Simulation summary

Within PBEsol, Si2GeC (P-4m2) (remark: doubtful: the cell and its end members may not have kept one structure) is found to have an energy of mixing from SiC and SiGe in the F-43m structure of 411.3 meV/atom.
Within PBE, Si4GeC3 (P-43m) is found to have an energy of mixing from SiC and SiGe in the F-43m structure of 408.1 meV/atom.
Si4Ge3C (P-43m) was studied in MACE-MPA-0 (machine-learned potential), where its energy of mixing from SiC and SiGe in the F-43m structure equals 259.0 meV/atom.